According to DD-PBE0 on HSE06 geometries, $\mathrm{N_{O}}$-$\mathrm{Sc_{Zr}}$ in monoclinic ZrO$_2$ (charge +1, spin 1/2, on the O site with 3 Zr at a mean 2.09 Å, about C1 symmetry, nucleus: Zr with 6 O at 2.06 to 2.27 Å and 1 N at 2.25 Å, 2.25 Å from the atom with the most spin) has a ⁹¹Zr quadrupole coupling constant C$_Q$ of 20.8 MHz and a local spin population from Voronoi analysis of -0.004 electrons.
At the r2SCAN on HSE06 geometries level, W on Hf's site next to a vacancy of O in HfZrO4 [Pc] (polar orthorhombic phase, Hf and Zr in alternate (001) planes, charge +1, spin 1/2, on the O site with 2 Hf and 2 Zr at a mean 2.19 Å, about C1 symmetry, nucleus: Zr with 6 O at 2.06 to 2.23 Å, 3.41 Å from the atom with the most spin) (remark: not checked against measurements) shows a ⁹¹Zr quadrupole coupling constant C$_Q$ of -50.3 MHz.
According to PBEsol on HSE06 geometries, $\mathrm{N_{O}}$ in zircon-type ZrSiO$_4$ (charge +3, spin 1, about C1 symmetry, nucleus: Zr with 8 O at 2.02 to 2.71 Å, 3.68 Å from the atom with the most spin) (remark: this charge is never the stable one; a lower, rearranged state exists) has a ⁹¹Zr quadrupole coupling constant C$_Q$ of -49.3 MHz and a local spin population from Voronoi analysis of 0.009 electrons.